DFT results

A Ga atom (bonded to 5 O at 1.85 to 2.21 Å) in amorphous Ga-Zn oxide (Ga:Zn = 5:1) (defect-free, quenched sample 5) was studied in HSE06 on r²SCAN geometries (remark: such values missed their lab check; a learned potential made the glass), where its C_Q(⁷¹Ga) equals -23.0 MHz.